Calculated properties

[DFT-r2SCAN] indium interstitial near the heterointerface of an amorphous Al2O3 film on amorphous InGaZn4O7, depth 1.6 Å in amorphous InGaZn4O7 measured from interface 2, bonds to 5 O in the +3 charge state and to 4 O and 1 Zn in the +1 state (remark: one site in one model; shallow levels aren't counted; includes a wider rearrangement of the stack; the defect moves or rebonds away from this site; its depth differs with its charge): stable charge across the gap of amorphous InGaZn4O7 = 3 e